Simulation summary

When the (010) face of orthorhombic Ti3MoCo2Si3 (space group Amm2, #38) (16.1 Å film) is calculated with HSE06 hybrid DFT, the calculated bandgap is 0.00 eV.

We ran r2SCAN meta-GGA on tetragonal Cu2CoBr4 (space group I-42m, #121) and found that its ΔEf is -0.59 eV atom⁻¹.

When LaCrO3 (space group R-3c) is calculated with TASK (remark: not the ground state), the net magnetic moment μ is 0.60 μB/atom.

When orthorhombic Ti3IrO (space group Cmcm, #63) is calculated with GGA-PBEsol, the bulk modulus B is 211 GPa.